Calculated properties

At the r²SCAN-D4//ωB97X-D3(BJ) level, the gas-phase dissociation Zr(SiH3)(OMe)3 → Zr(OMe)3 + SiH3 (remark: not checked against measurements) shows a bond dissociation energy at 0 K of 2.48 eV.